First-principles data

Compound & Symmetry & Case & Method & Remark & Result \\
\hline
single interstitial Mo atom in a-ZrO2 & - & Fermi level in the centre of the gap & r2SCAN & not checked against measurements; a learned potential made the glass & most stable charge state 4 e \\
parallel bilayer of MgI2 in AbC CaB stacking & - & site letters run upward through the stack, cations lowercase and anions uppercase & optB86b-vdW & not checked against measurements; sensitive to the choice of valence shells & energy relative to AbC AbC stacking 72.32 meV per unit cell; interlayer spacing between the facing atomic planes 4.157 Å \\
(111)-cut slab of r-phase (R3) HfO2 with 5 cationic layers and vacuum on both sides & - & indexed on a 5.1 × 5.1 × 5.1 Å cell, with 2 × (O replaced by NH) on each face per 44 Å² cell, faces named by its polarization as cut & r2SCAN+rVV10 & not checked against measurements; the film left that phase as it relaxed, and what it became depends on the search & excess stress per face along the cell's 7.13 Å edge (positive if tensile) 4.14 N/m; excess stress per face perpendicular to the cell's 7.13 Å edge (positive if tensile) 4.93 N/m; magnitude of the shear excess stress per face along the cell's 7.13 Å edge 0.71 N/m \\
bare GaAs(110) & - & C atom (bonded to O and Co; one of 2 alike) of intact adsorbed CoCp(CO)2, coverage 0.74 per nm² & HSE06 ΔSCF on r2SCAN+rVV10 geometries & its lab check passed, but had no case like this; less sure, as electrons probably drifted into a level that the hole pulls down & core-level C 1s binding energy (from the vacuum level of the adsorbate-free surface, calibrated to one measured line) 292.93 eV \\
InS/SnSe2 bilayer with InS in the GaSe structure on top, antiparallel, AbC AccA stacking & - & stacking listed bottom to top, anions in uppercase, layers strained to a common in-plane lattice constant & HSE06-D3(BJ) on r2SCAN+rVV10 geometries & not checked against measurements & electrostatic potential step (vacuum above minus below) 0.1 mV \\
In-Zn-O in the amorphous phase (In:Zn at. ratio 2:1) & - & In atom (bonded to 6 O; 3.86 Å from the defect) at interstitial H (charge -1; as H on metal; nearest metals In at 1.8 Å, In at 1.8 Å, In at 3.2 Å, In at 3.5 Å and In at 3.6 Å) & r2SCAN & such values missed their lab check, which had only other elements; a learned potential made the glass; usually not the lowest form at this charge; includes a lasting rearrangement of the glass & quadrupole coupling C_Q of ¹¹⁵In -125 MHz; field-gradient asymmetry η 0.27 \\
the intermediate in the aqueous cleavage of the Si-O bond of Si(OH)3-OSO2OH (a cluster model of SiO2 in sulfuric acid) by OH⁻ with N(CH3)4⁺ & - & 3 further explicit waters, etchant at 1 mol/L, its parts already together, associative path; at this point: adduct & B3LYP-D4/C-PCM & - & Si-O distance (bond to the leaving group) 1.812 Å \\
N3≡Ga• dangling bond near the SiO2/Al0.25Ga0.75N polar-face interfaces & - & 0.6 Å into the Al0.25Ga0.75N from interface 1, the metal face, (0001), of Al0.25Ga0.75N against SiO2, total charge 0, reaction: among the atoms of Ga• + HCl, a step that breaks Ga-Cl, Ga-H, Ga-O and Cl-H and forms Al-Cl and O-H & r2SCAN & one path at one site in one model; may include a change elsewhere in the stack; not checked against measurements & reaction energy (final less initial state) -0.93 eV \\
wurtzite ZnO & #186 & Ag-Mg pair (Ag_Zn–Mg_Zn), charge +1, spin 1, about C1 symmetry, nucleus: Zn with 4 O at 1.95 to 2.02 Å, 3.41 Å from the atom with the most spin & r2SCAN on HSE06 geometries & the isotropic part lacks core polarization & isotropic ⁶⁷Zn hyperfine coupling a -5.64 MHz; axial ⁶⁷Zn hyperfine coupling b (A∥ = a + 2b) -0.74 MHz \\
hydroxylated α-Al2O3(0001), with 15.3 bridging OH per nm² & - & adsorbed product of the step O-H* + Ir(acac)3 → O-Ir(acac)2* + Hacac, coverage 0.73 per nm² & r2SCAN on r2SCAN+rVV10 geometries & the product may have lower forms & shift of the vacuum level by the adsorbate (relative to the adsorbate-free surface) 0.28 eV \\
Ni2Si & #62 & diffusion of interstitial Cl, highest-energy transition state for [010] diffusion, Cl with 6 Ni and 3 Si nearest neighbours, displaced host Si & r2SCAN & - & Bader charge of Cl -0.93 e; Bader volume of Cl 13.4 Å³ \\
BP & #216 & O solute atom at an P lattice site, coherent TB on (111),, rotational twin, defect charge q = +1 & r2SCAN & - & Bader charge of O (on the site nearest the fault plane) -1.50 e; distance from O to its nearest atom (on the site nearest the fault plane) 1.658 Å; Bader charge of O (far from the fault) -1.50 e; distance from O to its nearest atom (far from the fault) 1.668 Å \\
reaction Me-amd* → CH3CNCH3* + CH3N* on Al-terminated NiAl(100) & - & Me-amd: N,N'-dimethylacetamidinate & harmonic transition-state theory on rev-vdW-DF2 & this method missed its lab check on barriers & log10 of the forward rate constant in s⁻¹ (200 °C) 10.9; log10 of the forward rate constant in s⁻¹ (300 °C) 11.4; log10 of the forward rate constant in s⁻¹ (400 °C) 11.7; log10 of the backward rate constant in s⁻¹ (300 °C, per site at unit coverages) 7.9 \\
NiSi & #62 & Br at a vacancy trap on the Si sublattice, Br coordination: 6 Ni + 2 Si & r2SCAN & not checked against measurements; the small cell strains the interstitial, raising its energy & binding energy of interstitial Br to the vacancy (positive if they attract, without zero-point energy) 3.99 eV; binding energy of interstitial Br to the vacancy (positive if they attract, with zero-point energy) 3.99 eV \\
V_O with added S near the a-HfO2/a-InGaZnO4 interface & - & z = 0.0 Å into amorphous HfO2, with z = 0 at interface 1 & HISS & one site in one model; the glass itself may hold the carrier; includes a wider rearrangement of the stack; the same calculation in HSE06 missed its lab check & transition level above valence band of amorphous InGaZnO4 (+4/+2) 2.90 eV \\
glassy Nb2O5 & - & reaction Nb-O + H2 → Nb-H + H-O of one molecule with one Nb-O bond, local geometry of one bond selected for a low transition state: length 3.99 Å, Nb–O–Nb angles involving it 55° and 167°, 6 O nearest neighbours at the attacked Nb, 2 Nb at the leaving O & PBE0-D3(BJ) on r2SCAN+rVV10 geometries & not checked against measurements; a learned potential made the glass; other bonds change too; the search is unsure in glasses with a metal; counted from a lower form of the glass & energy of the molecule beside the bond before it reacts (relative to the free gas and the empty glass) -0.08 eV \\
rutile SnO2 & - & substitutional Os on the Sn site, M_tot = 2 μ_B at q = +2, M_tot = 3 μ_B at q = +1, metastable state at q = +2 & r2SCAN & a lower electronic state was found; such barriers missed their lab check, and real ones can be far lower & classical capture barrier from the configuration-coordinate curves (electron capture at charge +2) 0.19 eV; Marcus capture barrier (electron capture at charge +2) 0.23 eV; classical capture barrier from the configuration-coordinate curves (hole capture at charge +1) 0.06 eV; Marcus capture barrier (hole capture at charge +1) 0.06 eV \\
gas-phase silylation Mo(CH2CHCH2)Cp(CO)2 + Si2Cl6 → Mo(SiCl3)Cp(CO)2 + SiCl3CH2CHCH2 & - & - & transition-state theory with Eckart tunneling on PBE0-D3(BJ)//ωB97X-D3(BJ) & not checked against measurements & log10 of the rate constant in cm³ molecule⁻¹ s⁻¹ (100 °C, high-pressure limit) -40.7; log10 of the rate constant in cm³ molecule⁻¹ s⁻¹ (200 °C, high-pressure limit) -35.6; log10 of the rate constant in cm³ molecule⁻¹ s⁻¹ (300 °C, high-pressure limit) -32.2; log10 of the rate constant in cm³ molecule⁻¹ s⁻¹ (400 °C, high-pressure limit) -29.8 \\
gas-phase formation of Nb(SiHCl2)Br4 and HBr from NbBr5 and SiH2Cl2 by silylation & - & - & r2SCAN-D4//ωB97X-D3(BJ) & not checked against measurements & activation enthalpy at 298 K (from separated reactants, singlet path) 117.4 kJ/mol \\
amorphous indium gallium zinc oxide with an atomic ratio of In:Ga:Zn = 2:1:3 & - & O atom (bonded to 1 In and 3 Zn at 1.93 to 2.20 Å), quenched sample no. 7, free of defects & r2SCAN with semicore states & such values missed their lab check; a learned potential made the glass & quadrupole coupling C_Q of ¹⁷O -1.67 MHz \\
(001)Si/HfO2 structure & - & Si atom (bonded to 1 B at 2.04 Å and 3 Si at 2.35 to 2.37 Å; bonded to the added B; 1.8 Å into the Si from the interface) at a Si dangling bond (backed by two Si and one O) with B in place of the Si (charge 0; 1.1 Å into the Si from the interface) in a stack & r2SCAN ΔSCF on HSE06 geometries & atoms' shifts narrowly missed their lab check; one small model of the interface; the frozen core made Si's shifts 12% too large in test molecules & core-level Si 2p binding-energy shift (relative to the mean line inside the Si without the defect) -0.45 eV \\
Ni & #225 & shear plane (110), shear direction [001], remaining stresses zero & PBEsol & not checked against measurements; in PBEsol an instability sets in before the peak & engineering shear strain at the peak stress 30 % \\
isolated W adatom on a monolayer of Ru grown pseudomorphically on W(110) & - & - & PBEsol & the adatom is metastable, as it's lower once it enters or rearranges the surface; the clean slab's structure differs between functionals; the added element's arrangement is assumed & distance to the nearest Ru atom (at its lowest site) 2.38 Å; height above the clean surface's outermost atom (at its lowest site) 1.36 Å; Bader charge (at its lowest site) 0.41 e; magnitude of its Hirshfeld spin moment (at its lowest site) 0.00 μB \\
B on Si's site near the interface of SiO2 on Si(001) (model 2) & - & z = 0.6 Å into amorphous SiO2, with z = 0 at interface 1 & HSE06 & one site in one model; shallow levels aren't counted & stable charge with the Fermi level at the VBM of Si 1 e; stable charge with the Fermi level at the CBM of Si -1 e \\
SiO2 on polar-face GaN & - & N atom (bonded to 1 Ge at 1.79 Å and 3 Ga at 1.97 to 2.01 Å; bonded to the added Ge; 1.6 Å into the GaN from the interface at the Ga face (0001) of GaN) at a Ga dangling bond (backed by three N) with Ge in place of the Ga (charge +2; 1.2 Å into the GaN from the interface at the Ga face (0001) of GaN) in a stack & PBEsol ΔSCF on HSE06 geometries & atoms' shifts narrowly missed their lab check; one small model of the interface & core-level N 1s binding-energy shift (relative to the mean line inside the GaN without the defect) 1.42 eV; initial-state part of the N 1s shift (relative to the mean line inside the GaN without the defect) 1.40 eV; final-state (screening) part of the N 1s shift (relative to the mean line inside the GaN without the defect) 0.02 eV \\
HfSiO4 & #141 & substitutional Cu on the Hf site, charge -1, spin 1, about C2v symmetry, nucleus: Cu with 6 O at 1.99 to 2.18 Å, part of the defect and with the most spin & PBEsol on HSE06 geometries & transition-metal guests' couplings missed their lab check; much of the isotropic part may be the PAW potential's error; the orbital term is left out, and may be large & isotropic ⁶³Cu hyperfine coupling a -158 MHz \\
the gas-phase ligand exchange Sc(CH3)Br2 + Al(CH3)3 → Sc(CH3)2Br + Al(CH3)2Br & - & - & collision-limit rate theory on CCSD(T)//ωB97X-D3(BJ) & not checked against measurements; no saddle was found, and the real rate may be far lower; the pair may be trapped as a complex & log10 of an upper bound on the rate constant in cm³ molecule⁻¹ s⁻¹ (100 °C, high-pressure limit) -16.8; log10 of an upper bound on the rate constant in cm³ molecule⁻¹ s⁻¹ (200 °C, high-pressure limit) -15.0; log10 of an upper bound on the rate constant in cm³ molecule⁻¹ s⁻¹ (300 °C, high-pressure limit) -13.8; log10 of an upper bound on the rate constant in cm³ molecule⁻¹ s⁻¹ (400 °C, high-pressure limit) -13.0 \\
2H-AlN & - & Ge-vacancy pair (Ge_Al–V_N), charge -1, spin 1/2, about Cs symmetry, nucleus: Al with 4 N at 1.86 to 1.90 Å, 5.27 Å from the atom with the most spin, mean of 2 alike & PBEsol on HSE06 geometries & this charge is never the stable one; the sign means little, as η is near 1 & quadrupole coupling eQVzz/h of ²⁷Al 2.19 MHz \\
Si3N4 on polar-face GaN & - & N atom (bonded to 1 H at 1.01 Å and 3 Ga at 1.95 to 1.96 Å; bonded to the added H; 6.2 Å into the GaN from the interface at the N face (000-1) of GaN) at interstitial H (charge +1; 5.2 Å into the GaN from the interface at the N face (000-1) of GaN) in a stack & HSE06 ΔSCF & atoms' shifts narrowly missed their lab check; one small model of the interface & core-level N 1s binding-energy shift (relative to the same atom without the defect) 1.29 eV \\
cubic Sc2O3 & #206 & F-N pair (F_O–N_O), charge 0, atom: N with 4 Sc at 2.03 to 2.10 Å, part of the defect & r2SCAN & - & Bader charge of N (ground state) -1.73 e \\
Mg at the symmetric Σ9 (221)[1-10] tilt GB in Ir (fcc) & - & solute in place of Ir, solute density per area 4.51 nm⁻² & r2SCAN & - & shortest Mg-Ir distance 2.64 Å; shortest Mg-Mg distance 2.72 Å; Bader charge of the Mg solute 1.63 e; expansion normal to the boundary, relative to the clean one 0.01 Å \\
Mg3CdTe4 & #215 & interstitial Mo atom, ordered compound, μi set to the pure elements & HSE06 & a lower state may be missing; a hybrid suits this metal reservoir poorly; not checked against measurements & formation energy with Fermi level in mid gap 3.23 eV; most stable charge with Fermi level in mid gap 1 e; formation energy with Fermi level at valence band top (charge +3) 0.61 eV; formation energy with Fermi level at valence band top (charge +2) 0.96 eV; formation energy with Fermi level at valence band top (charge +1) 1.85 eV; formation energy with Fermi level at valence band top (charge 0) 4.05 eV \\